Simulation summary

Within DFT (r2SCAN), GeSi7 (Cm) (-2.4% biaxial strain in the (001) plane) is found to have a lowest optical phonon at the zone centre (negative if imaginary) of 92.96 cm⁻¹.